Calculated properties

Compound & Case & Functional & Remark & Segregation energy from a substitutional site in bulk Mo (negative if bound) [eV] \\
\hline
In at the bcc Mo Σ9 (114)[1-10] symmetric tilt GB & substituting on the most compressed Mo site, one solute atom per 0.84 nm² & r2SCAN meta-GGA & this method missed its lab check & -0.24 \\